Calculations on marcasite-type CoAs2 (uniaxial strain ε = +1% along [100]) with GGA-PBEsol yield a DOS near EF (about ±0.2 eV) of 0.351 states/eV per atom.

Calculations on TaSi2 (space group I4/mmm) with r²SCAN yield a DOS near EF (about ±0.2 eV) of 0.263 states/eV per atom and an average band velocity magnitude at EF of 8.005 10⁵ m/s.

Calculations on Pd3Sn (space group P-6m2) (+2.4% biaxial strain parallel to (0001)) with revTPSS yield a DOS near EF (about ±0.2 eV) of 0.678 states/eV per atom and an average band velocity magnitude at EF of 3.984 10⁵ m/s.

With GGA-PBE, we obtain for LiMgAuSn (space group F-43m) a DOS near EF (about ±0.2 eV) of 0.193 states/eV per atom, an average band velocity magnitude at EF of 8.298 10⁵ m/s, an isotropic shear modulus μ (Hill approximation) of 17.57 GPa, a Young's modulus (Voigt–Reuss–Hill average) of 48.47 GPa, a C11 of 71.94 GPa and a C12 of 64.79 GPa.

With rVV10, we obtain for Ga2S2Se (space group P-3m1) a DOS near EF (about ±0.2 eV) of 0.559 states/eV per atom.

Calculations on L10 NiFe (-4.5% biaxial strain parallel to (001)) with GGA-PBEsol yield a DOS near EF (about ±0.2 eV) of 0.760 states/eV per atom, an average band velocity magnitude at EF of 3.986 10⁵ m/s, a spin polarization near the Fermi level of -19.28 %, a largest local magnetic moment (spin contribution) of 2.339 μ_B, an E_strain of 46.81 meV per atom and a mean in-plane stress (negative in compression) of -17.06 GPa. As measured, unstrained Fe0.5Ni0.5 (alloy, Fm-3m) has an ordered moment of 2.54 μB (single crystal, for Fe, 300 K, disordered, neutron scattering).

With GGA-PBE, we obtain for a sheet of SnTiSe3Te a DOS near EF (about ±0.2 eV) of 0.273 states/eV per atom.

Calculations on ordered Sn0.25Si0.25Ge0.5 (space group R3m) (uniaxial strain ε = -2.4% along [0001]) with GGA-PBEsol yield a DOS near EF (about ±0.2 eV) of 0.068 states/eV per atom, an E_strain of 5.345 meV per atom and a stress along the uniaxial loading direction (positive for tension) of -2.967 GPa.

With WC, we obtain for B2 ScRu (uniaxial strain ε = -1.2% along [001]) a DOS near EF (about ±0.2 eV) of 0.962 states/eV per atom and an average band velocity magnitude at EF of 4.976 10⁵ m/s.

Calculations on ordered Ta0.5Nb0.5Si (space group R-3m) (fixed TaMoSi2 cell) with GGA-PBE yield a DOS near EF (about ±0.2 eV) of 0.621 states/eV per atom and an average band velocity magnitude at EF of 5.089 10⁵ m/s.

With LAK, we obtain for TaNbNi2Al4 (space group Cm) a DOS near EF (about ±0.2 eV) of 0.706 states/eV per atom.

Calculations on RuCoPtAg (space group Pmmm) with GGA-PBEsol yield a DOS near EF (about ±0.2 eV) of 1.475 states/eV per atom, an average band velocity magnitude at EF of 2.561 10⁵ m/s, a spin polarization near the Fermi level of -26.90 % and a largest local magnetic moment (spin contribution) of 1.734 μ_B.